First-principles data

HSE06-D3(BJ)//r2SCAN+rVV10 run on trimethylsilylated amorphous SiO2 (2.1 OSi(CH3)3 nm⁻², 2.1 OH nm⁻²), etch step (*O)3Si(OH) + HF(g) + HF(g) → (*O)2SiF(OH) + *OH + HF(g) (HF breaking the Si-O back bond, with a second HF as the proton's relay), at the Si that starts bonded to O at 1.60, O at 1.61, O at 1.62 and O at 1.65 Å, whose 1.60 Å bond breaks, 1.45 nm² cell (remark: not checked against measurements; a better way to the gas may need less; one patch of a glass that a learned potential made; one site of one small amorphous model) finished: desorption energy of the gaseous product = 0.40 eV